As measured, undoped Ag2CdGeS4 (orthorhombic, Pna2_1, Pna21) has a band gap of 2.32 eV. r²SCAN gives a Mn dopant on an Ag site in Ag₂CdGeS₄ (I-42m) (1 of 8 replaced) (remark: doubtful: the moment doesn't fit the electron count, so bands are partly filled on this k-mesh) a theoretical max. energy gap near EF of 0.817 eV and a theoretical gap between the highest occupied and lowest unoccupied levels of 0.000 eV.

BLYP gives a Co dopant on an Ir site in Y₂IrNi₃ (R-3m) (1 of 4 replaced) a N(E) within ~0.4 eV of EF of 0.849 states/eV per atom, a spin polarization near the Fermi level of -5.58 %, a net μ_spin per cell of 0.891 μB and a maximum local spin moment of 0.421 μB.